## (100) tetragonal zirconium tantalum silicide ZrTaSi surface in P4/nmm, 7.6 Å thick film
vdW-DF3-opt2 results
remark: doubtful: it includes the strain energy of another functional's geometry
γ$_{surf}$: 2.66 J m⁻²

## rhombohedral cesium strontium bromide (CsSrBr$_3$) in R3c, (11-20)-oriented surface, 4.2 Å thick film
MACE-MPA-0 (machine-learned potential) results
remark: doubtful
γ$_{surf}$: 0.20 J m⁻²

## tetragonal YPt$_2$Cu$_2$ intermetallic in I4/mmm, (100)-oriented surface, 5.6 Å thick film
r2SCAN+SOC results
remark: doubtful: it includes the strain energy of another functional's geometry
γ$_{surf}$: 1.64 J m⁻²

## rhombohedral Mg$_4$Au$_3$In intermetallic in R-3m, (10-10)-oriented surface, 6.8 Å thick film
SG4 results
remark: doubtful: it includes the strain energy of another functional's geometry
γ$_{surf}$: 1.00 J m⁻²